Crystal & Case & Functional & Remark & Result \\
\hline
β-Si$_3$N$_4$(0001) with 6.0 NH$_2$/nm² and 6.0 NH/nm² & band of the rock of NH2 bonded to Si (the 2nd highest in wavenumber of 3 such; one mode per cell) at the reacting site before the step N-H* + N-Hf(NH2)3* → (N)2Hf(NH2)2* + NH3 (earlier: HfCl4 binds at N-H and loses Cl as HCl, then NH3 replaces the grafted group's Cl with NH2, releasing HCl (three times)), 1.5 nm² cell & r2SCAN+rVV10 & not checked against measurements & infrared intensity (per cell, field normal to the surface) 7.0 km/mol \\
adsorbate-free Ru(0001) & band of the antisymmetric Ru-O stretch of O bonded to three Ru (4 modes per cell) at the reacting site after the step O2 → O* + O* (O2 dissociates at its O-O bond), 1.0 nm² cell & r2SCAN+rVV10 & not checked against measurements; the product may have lower forms & infrared intensity (per cell, field normal to the surface) 0.2 km/mol \\
Ge(100)-(2×1) surface made up of H–Ge–Ge–SH dimers with all SH groups on one side of the row & band of the rock of CH3 bonded to N (mixed with the antisymmetric deformation of CH3 bonded to N; the highest in wavenumber of 3 such; 3 modes per cell) at the reacting site after the step S-H* + Hf(NMe2)4 → S-Hf(NMe2)3* + HNMe2, 1.3 nm² cell & r2SCAN+rVV10 & not checked against measurements; the product may have lower forms & infrared intensity (per cell, field normal to the surface) 15 km/mol \\
Q³ α-cristobalite SiO$_2$(101) surface (4.9 SiOH nm⁻²) & band of the bend of CH bonded to two C and Ir (mixed with the twist of CH2 bonded to two C; the 3rd highest in wavenumber of 8 such; one mode per cell) at the reacting site after the step O-H* + Ir(EtCp)(cod) → O-Ir(cod)* + EtCpH (cod = 1,5-cyclooctadiene), 1.6 nm² cell & r2SCAN+rVV10 & not checked against measurements; the product may have lower forms & infrared intensity (per cell, field normal to the surface) 2.4 km/mol \\
(2×1) reconstruction of clean Si(001) & band of the antisymmetric deformation of SiH3 bonded to C (mixed with the umbrella of SiH3 bonded to C; 2 modes per cell) at the reacting site after the step SiH4(g) → SiH3* + H* (at the two atoms of one dimer (bare Si and bare C)), 2.4 nm² cell & PBEsol & not checked against measurements; another conformer than in r2SCAN+rVV10; the product may have lower forms & infrared intensity (per cell, field normal to the surface) 0.8 km/mol \\
a-InGaZnO$_4$ terminated by OH at an areal density of 6.9 nm⁻² & band of the Zr-O stretch of O bonded to two Zn and Zr (one mode per cell) at the reacting site before the step O-ZrCl3* + H2O → O-ZrCl2(OH)* + HCl (earlier: ZrCl4 binds at O-H and loses Cl as HCl), 1.2 nm² cell & PBEsol & not checked against measurements; one small patch, and a learned potential made the glass; other bonds also changed, which the equation doesn't show & infrared intensity (per cell, field normal to the surface) 91 km/mol \\
hydroxylated ($\bar{1}$11)-oriented monoclinic HfO$_2$ surface with 2.3 × 10¹⁴ terminal and 2.3 × 10¹⁴ bridging OH per cm² & band of the antisymmetric Hf-O stretch of O bonded to four Hf (one mode per cell) at the reacting site before the step O-H* + O-Hf(OH)3* → (O)2Hf(OH)2* + H2O (earlier: HfCl4 binds at O-H and loses Cl as HCl, then H2O replaces the grafted group's Cl with OH, releasing HCl (three times)), 1.3 nm² cell & PBEsol & not checked against measurements; less sure, as it couples to atoms that were held & infrared intensity (per cell, field normal to the surface) 2.2 km/mol \\
adsorbate-free Mo(110) & band of the bend of CH bonded to two C and Mo (mixed with the C-C stretch of CH bonded to two C and Mo; bend of CH bonded to two C and two Mo; the higher in wavenumber of 2 such; one mode per cell) at the reacting site before the step C5H5* → C5H4* + H* (earlier: Cp is adsorbed alone), 1.1 nm² cell & r2SCAN+rVV10 & not checked against measurements & infrared intensity (per cell, field normal to the surface) 0.0 km/mol \\
GaAs(110) passivated with one OH group on every outermost Ga and one H atom on every outermost As & band of the O-H stretch of OH bonded to Ga (6 modes per cell), 1.4 nm² cell & PBEsol & not checked against measurements & infrared intensity (per cell, field normal to the surface) 57 km/mol \\
adsorbate-free Ir(111) & band of the bend of CH bonded to two C and Pt (mixed with the C-C stretch of CH bonded to two C and Pt; the highest in wavenumber of 4 such; one mode per cell) at the reacting site after the step Pt(MeCp)Me3 → C9H15Pt* + H* (Pt(MeCp)Me3 dissociates at a C-H bond of the ring's methyl), 1.0 nm² cell & rev-vdW-DF2 & not checked against measurements; the product may have lower forms & infrared intensity (per cell, field normal to the surface) 0.0 km/mol \\
AlN(10-10), with one NH2 on each top Al and one H on each top N & band of the Al-N stretch of NH2 bonded to Al (mixed with the rock of NH2 bonded to Al; motion of the slab's own bonds; 5 modes per cell) at the reacting site after the step N-H* + MoO2Cl2 → N-MoO2Cl* + HCl, 0.9 nm² cell & rev-vdW-DF2 & not checked against measurements; the product may have lower forms & infrared intensity (per cell, field normal to the surface) 34 km/mol \\
bare TiN(100) & band of the Mo-O stretch of O bonded to Mo and Ti (the higher in wavenumber of 2 such; one mode per cell) at the reacting site after the step MoO2Cl2 → MoO2Cl* + Cl*, 1.2 nm² cell & rev-vdW-DF2 & not checked against measurements; the product may have lower forms & infrared intensity (per cell, field normal to the surface) 12 km/mol \\
InP(100)-(2×2), ending in P dimers with one H each & band of the bend of PH bonded to two In and P (the higher in wavenumber of 2 such; 4 modes per cell), 1.4 nm² cell & r2SCAN+rVV10 & not checked against measurements & infrared intensity (per cell, field normal to the surface) 0.7 km/mol \\
hydroxylated α-Al$_2$O$_3$(0001) surface with 15.3 bridging OH groups per nm² & band of the bend of CH bonded to two C (mixed with the C-C stretch of CH bonded to two C; the highest in wavenumber of 9 such; one mode per cell) at the reacting site after the step O-H* + SiPh(OMe)3 → O-SiPh(OMe)2* + MeOH, 1.4 nm² cell & r2SCAN+rVV10 & not checked against measurements; the product may have lower forms & infrared intensity (per cell, field normal to the surface) 0.3 km/mol \\
Si$_{0.5}$Ge$_{0.5}$(100) in which the dimer Si carries OH and the dimer Ge carries H, alternating sides along the row & band of the torsion of OH bonded to Si (2 modes per cell) at the reacting site after the step O-H* + MoO2Cl2 → O-MoO2Cl* + HCl, 1.2 nm² cell & PBEsol & not checked against measurements; one random arrangement of the alloy; the product may have lower forms & infrared intensity (per cell, field normal to the surface) 3.0 km/mol \\
bare rutile SnO$_2$(110) & band of the symmetric Mo-O stretch of O bonded to Mo and two Sn (one mode per cell) at the reacting site after the step MoO2Cl2 → MoO2Cl* + Cl*, 1.3 nm² cell & PBEsol & not checked against measurements; the product may have lower forms; rough, from few k-points & infrared intensity (per cell, summed over both in-plane directions) 620 km/mol \\